First-principles data

InAl3P4 [P-43m], Cl on P's site, an ordered alloy / r2SCAN with HSE06 band edges (remark: a further charge may be stable) / highest stable charge state 2 e / minimum stable charge q_min 0.00 e